Computed values

PBEsol predicts that the band of the O-H stretch of weakly hydrogen-bonded OH bonded to Si (one mode per cell) at the reacting site after the step O-H* + O-MoOCl3* → (O)2MoOCl2* + HCl (earlier: MoOCl4 binds at O-H and loses Cl as HCl) on a-SiO2 with 4.1 surface OH sites per nm² (1.5 nm² supercell) (remark: not checked against measurements; one small patch, and a learned potential made the glass; another conformer than in r2SCAN+rVV10; the product may have lower forms) has an infrared intensity I_⊥ (per cell, field perpendicular to the surface plane) of 27 km/mol.